First-principles data

Ag2InGaTe2Se2 in C2 | r2SCAN and r2SCAN+rVV10 | highest polar longitudinal optical phonon frequency 241 cm⁻¹
ZnCr2Se4 in Fd-3m, at 300 K | r2SCAN meta-GGA | frequency below which phonons contribute 50% of κL in 100 nm grains 66 cm⁻¹ | frequency below which phonons contribute 90% of κL in 100 nm grains 140 cm⁻¹
rhombohedral FNdO, holes | r2SCAN + SOC | maximum power factor per unit relaxation time (PF/τ) at room temperature 18 ×10¹⁰ W/(m K² s) | maximum power factor per unit relaxation time (PF/τ) at 600 K 31 ×10¹⁰ W/(m K² s) | maximum power factor per unit relaxation time (PF/τ) at 900 K 36 ×10¹⁰ W/(m K² s)
DyRu2Si2 in I4/mmm | r2SCAN meta-GGA | λe-ph 0.30 | partial λ of the lowest three phonon branches relative to λ_tot 25 % | superconducting critical temperature Tc in the absence of 4f moments 0.00 K | Tc (anisotropic gap, no 4f moments) 0.00 K | γ (with electron-phonon mass enhancement) 6.2 mJ/(K² mol of formula units) | electronic density of states N(EF) for both spin directions 0.41 per eV per atom
Ag2AsS2 in C2/m | r2SCAN meta-GGA | average phonon frequency of the Ag atoms 73 cm⁻¹ | average phonon frequency of the As atoms 163 cm⁻¹ | average phonon frequency of the S atoms 230 cm⁻¹
CoNb4Si in P4/mcc | r2SCAN meta-GGA | superconducting gap Δ 0.97 meV | relative spread of the superconducting gap 33 % | λL 95 nm | coherence length 27 nm | γ (with electron-phonon mass enhancement) 23 mJ/(K² mol of formula units) | electronic density of states N(EF) for both spin directions 0.94 per eV per atom
Cu2S4SnZn in P-42c | r2SCAN + SOC (remark: The undoped crystal's own electrons and holes change the coefficient by 10 μV/K or more up to 10¹⁸ per cm³ at 600 K and up to 10¹⁹ at 900 K, and the second set's often at heavier doping and lower temperature too. Those values, of which some even have their sign reversed, hang on the gap, and on giving electrons and holes the same relaxation time. r2SCAN usually makes a gap too narrow. HSE06 gives these bands a gap of 1.28 eV) | intrinsic a-axis thermopower at room temperature -555 μV/K | intrinsic a-axis thermopower at 600 K -256 μV/K | intrinsic a-axis thermopower at 900 K -172 μV/K | undoped c-axis Seebeck coefficient at room temperature -519 μV/K | undoped c-axis Seebeck coefficient at 600 K -257 μV/K | undoped c-axis Seebeck coefficient at 900 K -164 μV/K
AlLa3Se7V in P63, at 300 K | r2SCAN+rVV10 | median free path ℓ of the phonons that carry heat 30 nm | κ-weighted median phonon speed 1.8 km/s | median phonon lifetime (heat-carrying modes) 15 ps